Calculated properties

formula, system, functional, remark, Bader net atomic charge of the reacting Ta at the saddle point [e], Bader net atomic charge of the reacting N at the saddle point [e], Bader net atomic charge of the reacting C at the saddle point [e], Bader net atomic charge of the reacting H at the saddle point [e]
"bare cubic TaN(100), distorted", "reaction Hf(NEtMe)4 → C12H31HfN4* + H* (by C-H scission, with the H going to the surface's N; Hf(NEtMe)4 = tetrakis(ethylmethylamido)hafnium), surface cell area 1.54 nm²", r²SCAN+rVV10, a structure isn't fully relaxed; the ideal slab's distortion is peculiar to this cell, 1.75, -1.61, -0.38, 0.34